At the HSE06 hybrid DFT level, gallium incorporated on the zirconium sublattice in monoclinic ZrO₂ [No. 14] (charge +2, spin 3/2, about C1 symmetry, nucleus: O with 3 Zr at 2.09 to 2.17 Å and 1 O at 2.30 Å, 5.15 Å from the atom with the most spin) (remark: a lower, rearranged state exists) shows a net p spin on the atom (in its PAW sphere) of 0.258 electrons. At the PBEsol on HSE06 geometries level, a pair made of a vacancy on the oxygen sublattice and sulfur incorporated on the oxygen sublattice in β-Ga₂O₃ [No. 12] (charge +1, spin 1/2, on the O site with 3 Ga at a mean 1.91 Å and the O site with 3 Ga at a mean 1.91 Å, about C1 symmetry, nucleus: Ga with 5 O at 1.90 to 2.02 Å, 3.54 Å from the atom with the most spin) (remark: this charge is never the stable one; the isotropic part lacks core polarization) shows an isotropic ⁶⁹Ga hyperfine coupling a of 147 MHz and an axial ⁶⁹Ga hyperfine coupling b (A∥ = a + 2b) of 6.52 MHz. According to r²SCAN on r²SCAN+rVV10 geometries, an O atom (in HO2; bonded to O, and to Si of the surface) of the adsorbed product of the step NH2* + H2O2 → OOH* + NH3 on a-Si₂N₂O terminated by NH₂ (1.7 nm⁻²), OH (3.4 nm⁻²) and NH (3.4 nm⁻²) (coverage = 0.85/nm2) (remark: one small patch, and a learned potential made the glass; the surface is metastable, as it has a lower form; the product may have lower forms; less sure, as electrons probably drifted into a level that the hole pulls down) has a Bader charge of O (with the core hole, counting its charge) of -0.42 e and an adsorbate's gain of Bader electrons with the core hole (which overstates the charge transfer) of 0.28. At the rev-vdW-DF2 level, NO adsorbed on Al-terminated Ni2Al3(10-11) (remark: this method missed its lab check on binding energies) shows a harmonic free energy of adsorption at 10 Pa (200 °C) of -2.89 eV, a harmonic free energy of adsorption at 10 Pa (300 °C) of -2.63 eV and a harmonic free energy of adsorption at 10 Pa (400 °C) of -2.37 eV. According to r2SCAN meta-GGA, an O atom (bonded to 3 In and 1 Zn; 2.97 Å from the defect) at interstitial H (charge -1; as H on metal; nearest metals Zn at 1.9 Å, In at 1.9 Å, Zn at 1.9 Å, Zn at 3.2 Å and Zn at 3.2 Å) in amorphous In-Zn oxide (In:Zn = 1:2) (remark: not checked against measurements; a learned potential made the glass; usually not the lowest form at this charge; includes a lasting rearrangement of the glass; without the cell's charged background, about 0.2 eV higher per unit of positive charge; with the core hole its sign may differ) has an initial-state O 1s binding-energy shift (relative to its element's mean in the defect-free film) of -0.43 eV and an initial-state O 1s binding-energy shift (relative to the same atom without the defect) of -0.20 eV. According to LAK on r²SCAN geometries, a Ga atom (bonded to 4 O at 1.84 to 1.88 Å) in In-Ga-Zn oxide (amorphous, 3:2:1 metal atomic ratio) (no defects, quench #6) (remark: such values missed their lab check; a learned potential made the glass; the sign means little, as η is near 1) has a quadrupole coupling C_Q of ⁷¹Ga of -13.6 MHz. According to transition-state theory on r²SCAN+rVV10, a single W adatom on 1 ML pseudomorphic Zn/Cu(111) (remark: not checked against measurements; the adatom is metastable, as it's lower once it enters or rearranges the surface; functionals disagree on its spin; the added element's arrangement is assumed; the prefactor is assumed, and may be tenfold off) has a rate per path of hopping in the easiest direction (100 °C) of 6.3e+06 s⁻¹, a rate per path of hopping in the easiest direction (250 °C) of 4.9e+08 s⁻¹ and a rate per path of hopping in the easiest direction (400 °C) of 5.9e+09 s⁻¹. According to PBEsol on HSE06 geometries, a pair made of scandium incorporated on the hafnium sublattice and fluorine incorporated on the oxygen sublattice in hafnium zirconium oxide (HfZrO₄) [No. 7] (polar orthorhombic phase, Hf and Zr in alternate (001) planes, charge -1, spin 1/2, on the O site with 2 Hf and 1 Zr at a mean 2.11 Å, about C1 symmetry, nucleus: F with 1 Sc at 2.13 Å, 1 Hf at 2.24 Å and 1 Zr at 2.34 Å, part of the defect, 2.34 Å from the atom with the most spin) (remark: in a test radical the isotropic part was over 25% off the all-electron value) has an isotropic ¹⁹F hyperfine coupling a of 13.5 MHz and an axial ¹⁹F hyperfine coupling b (A∥ = a + 2b) of 2.79 MHz. At the r2SCAN meta-GGA level, a Zn atom (bonded to 4 O; 2.33 Å from the defect) at an O vacancy with one H 3.6 Å away (charge -1; as H on metal; the missing O was bonded to 2 In and 2 Zn; the metals nearest to the vacant site are In at 1.8 Å, In at 2.1 Å, Zn at 2.3 Å, Zn at 2.4 Å and In at 3.5 Å) in In-Ga-Zn oxide (amorphous, 1:1:4 metal atomic ratio) (remark: such values missed their lab check; a learned potential made the glass; it may ionize in a larger cell; metals trap two of the electrons, and in HSE06 such forms are almost never as stable as charge +1) shows a quadrupole coupling C_Q of ⁶⁷Zn of 49.5 MHz and a field-gradient asymmetry η of 0.71. At the r²SCAN molecular dynamics level, the Ga primary knock-on atom (PKA) in gallium phosphide (GaP) [No. 216] (144-atom simulation box at 0 K, one trajectory at recoil energy 14.3 eV, 4 bonded P neighbours, knock-on direction tilted approx. 3° from [110] and 38° from the direction towards one of them, Ga atom 3.9 Å forward along the recoil axis and 0.2 Å off it) shows a time of the highest potential energy of 205.9 fs, a distance of the struck atom from its site (at the highest potential energy) of 3.69 Å, a closest Ga-Ga approach in the cell of 2.06 Å, a closest Ga-P approach in the cell of 1.89 Å and a closest P-P approach in the cell of 2.80 Å. At the DFT (PBEsol) level, iridium replacing aluminum at the 60-degree (1/2)⟨110⟩ dislocation in Al [No. 225] (Burgers vector b = 1/2⟨110⟩, ξ = ⟨110⟩, glide on (111), linear defect density of 1 per 8.5 Å) shows a distance from Ir to its nearest atom (at the core) of 2.63 Å, a Löwdin charge of Ir (at the core) of 0.26 e, a distance of its best site from the core's centre of 2.9 Å and an excess Voronoi volume of its best site in the clean core of -2.3 %. According to PBE0-D3(BJ)/SMD//B3LYP-D4, hydrolysis of Si(OSiH₃)₂Cl–OSiH₃ (a cluster mimicking SiO₂) at the Si–O bond promoted by H₃PO₄(aq) (plus 3 explicit H2O, etchant conc. 1 M, proceeding associatively) (remark: this method missed its lab check; a structure keeps a stray imaginary mode) has a Gibbs energy of the second transition state relative to the separated reactants (2 H transfers, 25 °C) of 65.9 kJ/mol. At the HSE06 hybrid DFT level, an O atom (bonded to 1 Si at 1.62 Å and 1 Sb at 2.01 Å with an angle of 148°; bonded to the added Sb; 0.1 Å into the amorphous SiO2 from the Si/SiO2 interface at the channel's upper face) at a Si dangling bond (backed by two Si and one O) with Sb in place of the Si (charge 0; 0.3 Å into the Si from the Si/SiO2 interface at the channel's upper face) in a stack of film of HfO₂ on SiO₂-covered Si(001) (remark: one small model of the interface) shows an intrinsic-atomic-orbital (IAO) charge of O (ground state) of -0.92 e. At the HSE06 hybrid DFT level, S on Si's site next to interstitial O in diamond cubic Si [Fd-3m] (in its lowest form at each charge) shows a change in formation energy at a hydrostatic volume change of -1.5% (charge +1, Fermi level at the valence band top) of 120 meV, a change in formation energy at a hydrostatic volume change of +1.5% (charge +1, Fermi level at the valence band top) of -122 meV, a change in formation energy at +2% biaxial strain in the (001) plane in the most favourable orientation (charge +1, Fermi level at the valence band top) of -88 meV, a change in formation energy at -1% strain under uniaxial stress along [110] in the most favourable orientation (charge +1, Fermi level at the valence band top) of 33 meV and a change in formation energy at +1% strain under uniaxial stress along [110] in the most favourable orientation (charge +1, Fermi level at the valence band top) of -112 meV. According to RPBE on rescaled r²SCAN geometries, a chlorine interstitial defect in W [No. 223] (in equilibrium with HCl and H₂ at 1 bar each, compound phases excluded) (remark: not checked against measurements) has a log10 of the solubility in Cl atoms per host atom (100 °C) of -105.0, a log10 of the solubility in Cl atoms per host atom (400 °C) of -60.7 and a log10 of the solubility in Cl atoms per host atom (800 °C) of -40.1. At the RPBE on r²SCAN geometries level, one impact of a neutral 25 eV He atom on bare Mo(110) surface (at normal incidence, aiming point 0.1 Å from the highest Mo atom, line of incidence 0.10 Å from surface Mo and 1.47 Å from Mo at a depth of 2.1 Å, substrate at 0 K, when the force on the projectile peaks) (remark: not checked against measurements; one trajectory, not a mean) shows a potential energy (relative to the slab at rest and the projectile far away) of 24.10 eV. According to RPBE, diffusion of the pair of substitutional B and a vacancy on Si sites along the (110) twin boundary in MnP-type NiSi (remark: not checked against measurements) has a segregation energy from the same defect in bulk NiSi (negative if bound) of -0.87 eV. At the r²SCAN+rVV10 level, the etch reaction Ni(s) + 2 HCOOH(g) → Ni(HCOO)2(g) + H2(g) of bulk Ni [Fm-3m] (remark: another spin state is close in energy) shows an overall reaction energy per atom removed of 1.43 eV. At the HSE06 hybrid DFT level, C on O's site next to Y on Al's site in α-Al2O3 [R-3c] (charge 0, spin 1, about C1 symmetry) shows a net spin on all the Al atoms of 0.12 electrons, a net spin on all the C atoms of 1.48 electrons, a net spin on all the O atoms of 0.33 electrons and a net spin on all the Y atoms of 0.07 electrons. According to r²SCAN-D4//ωB97X-D3(BJ), the gas-phase protolysis Ni(CH2CHCH2)Cp + (CH3)3CNH2 → Ni((CH3)3CNH)Cp + CH3CHCH2 (remark: the same calculation in ωB97M-V missed its lab check on transition metals' reaction enthalpies) has a reaction enthalpy at 298 K of 69.2 kJ/mol. According to r²SCAN+rVV10, layered hexagonal (held flat) GaN with Ca on 8.33% of the cation sites and Zr on 8.33% of the cation sites (clamped to the wurtzite phase's (0001) plane at 0% biaxial strain, one quasi-random Ga40Ca4Zr4N48 cell) has a volume per cation site of 23.15 Å³, a c/a ratio of 1.535 and a mean in-plane stress (positive if tensile) of -17.1 GPa. According to r²SCAN+rVV10, the etch step (*O)3Si(NH2) + HF(g) + H2O(g) → (*O)3SiF + H2O(g) + NH3(g) (HF replacing NH2, with H2O as the proton's relay) on α-cristobalite SiO2(101) with 4.9 single silanols per nm² (1.63 nm² cell) (remark: not checked against measurements; a proton is already shared or passed in the adsorbed state; other bonds change too) has a co-adsorption energy of both molecules before reaction (negative if bound) of -1.65 eV. According to RPBE on rescaled r²SCAN geometries, He bound to the Sc vacancy in ScAl intermetallic [No. 221] (8 Al and 6 Sc around He, counting the energy to form the vacancy, He dissolved from its own gas, removed Sc placed in a pure Sc reservoir) (remark: not checked against measurements) has a solution energy (without zero-point energy) of 2.29 eV and a solution energy (with zero-point energy from r2SCAN) of 2.37 eV. According to HSE06 hybrid DFT, a pair made of a vacancy on the boron sublattice and carbon incorporated on the nitrogen sublattice in c-BN (charge -1, spin 1/2, about Cs symmetry, nucleus: B with 4 N at 1.50 to 1.58 Å, 1.5 Å from the atom with the most spin, mean of 2 alike) has a quadrupole coupling eQVzz/h of ¹¹B of -0.64 MHz, a field-gradient asymmetry η of 0.27, a net spin on the atom (in its Voronoi cell) of -0.006 electrons, a net s spin on the atom (in its PAW sphere) of -0.003 electrons and a net p spin on the atom (in its PAW sphere) of -0.009 electrons. At the r2SCAN meta-GGA level, an O atom (bonded to 2 In and 1 Zn; 2.95 Å from the defect) at interstitial H (charge -1; as a hydroxyl; nearest metals Zn at 2.3 Å, Zn at 2.4 Å, In at 3.0 Å, Ga at 3.0 Å and In at 3.0 Å) in melt-quenched amorphous InGaZnO₄ (quench rate 270 K/ps) (remark: not checked against measurements; a learned potential made the glass; metals trap two of the electrons, and in HSE06 such forms are almost never as stable as charge +1; without the cell's charged background, about 0.2 eV higher per unit of positive charge; with the core hole its sign may differ) shows an initial-state O 1s binding-energy shift (relative to its element's mean in the defect-free film) of -0.42 eV and an initial-state O 1s binding-energy shift (relative to the same atom without the defect) of -0.08 eV. According to RPBE on r²SCAN geometries, amorphous Ni₅₀Zr₅₀ with one added La atom (optimized from starting points in the largest free-volume pockets, avg. over sites) (remark: not checked against measurements; a learned potential made the glass; some hops end in hardly any well; other atoms move most in some hops) has a solution energy at the easiest hop's saddle (against bulk La) of 2.45 eV. According to LDA + Kubo-Greenwood on PBEsol geometries, randomly distributed substitutional Sn on Ir sites in Ir [No. 225] (mean over directions with stationary atoms, 12.0 defects for every 100 sites of the host lattice) has a residual resistivity of 56.5 μΩ cm and a residual resistivity per defect concentration of 4.7 μΩ cm per % of sites. At the ωB97X-D3(BJ) level, the reactant complex of the gas-phase oxidative addition RhCp(CO) + HBr → RhHCpBr(CO) (singlet) shows an entropy at 298 K and 1 bar relative to the separated reactants of -134.1 J/(mol K) and a total Hirshfeld charge on the first reactant's atoms of -0.17 e. According to PBEsol on r²SCAN+rVV10 geometries, a w-Al₀.₆₇Sc₀.₃₃N(0001) capacitor (Mo(110) electrodes, shorted, V = 0) (8 cation planes thick, ordered alloy with zigzag chains of the rarer cation, bcc Mo strained to fit the film, single domain, with In in place of all the outermost cations at its top interface, polarized away from the top interface) (remark: the same calculation in HSE06 missed its lab check; an interface reacted) has an electron barrier (interface that the polarization points away from) of 1.18 eV, an electron barrier (interface that the polarization points toward) of 1.09 eV, a hole barrier (interface that the polarization points away from) of 1.53 eV and a hole barrier (interface that the polarization points toward) of 1.62 eV. At the DD-r²SCAN level, chromium incorporated on the lanthanum sublattice in hexagonal La₂O₃ [No. 164] (spin magnetic moments of 1 and 0 μB in charge states +4 and +3, respectively) (remark: an unsure charge correction; such values missed their lab check) shows a relaxation energy (charge +4, from the geometry of charge +3) of 1.07 eV, a Huang Rhys factor (charge +4, from the geometry of charge +3) of 39, an effective phonon energy (charge +4, along the +4/+3 configuration coordinate) of 23 meV, a relaxation energy (charge +3, from the geometry of charge +4) of 1.14 eV, a Huang Rhys factor (charge +3, from the geometry of charge +4) of 38 and an effective phonon energy (charge +3, along the +4/+3 configuration coordinate) of 25 meV. According to r2SCAN meta-GGA, a Ga atom (bonded to 4 O; 2.54 Å from the defect) at interstitial H (charge +1; as a hydroxyl; nearest metals Ga at 2.2 Å, Ga at 2.5 Å, In at 2.6 Å, Ga at 2.8 Å and Ga at 3.0 Å) in amorphous In-Ga oxide (In:Ga = 1:5) (remark: such values missed their lab check; a learned potential made the glass) has a quadrupole coupling C_Q of ⁷¹Ga of -20.0 MHz and a field-gradient asymmetry η of 0.22. At the ωB97X-D3(BJ) level, the reactant complex of the gas-phase ligand exchange InCl3 + Si(CH3)3(N(CH3)2) → In(N(CH3)2)Cl2 + SiCl(CH3)3 (spin-zero state) shows an entropy at 298 K and 1 bar relative to the separated reactants of -194.5 J/(mol K) and a total Hirshfeld charge on the first reactant's atoms of -0.31 e.